Calculated properties

We ran r2SCAN meta-GGA on CaZnPH(11-20) (No. 166) (9.9 Å thick film) and found that its calculated bandgap is 1.4 eV.

When ScTi2Ga4(101) (No. 139) (8.3 Å thick film) is calculated with HSE06 hybrid DFT, the calculated bandgap is 0.0 eV.

When KAlSe2 (No. 15) is calculated with DFT (PBEsol), the calculated bandgap is 2.7 eV.

We ran HISS on La2WN4(010) (No. 70) (10.6 Å thick film) and found that its calculated bandgap is 2.6 eV.

We ran HSE12s on MgScAu2(110) (No. 225) (14.0 Å thick film) and found that its calculated bandgap is 0.0 eV.

We ran HISS on Sc4RhPd2Ga (No. 166) and found that its calculated bandgap is 0.0 eV.

We ran HSE06 hybrid DFT on the (110) surface of Ba3ZnN2O (P4/mmm) (8.6 Å film) and found that its calculated bandgap is 1.4 eV.

When MoRh6Sn (P4/mmm) is calculated with DFT-LDA, the calculated bandgap is 0.0 eV.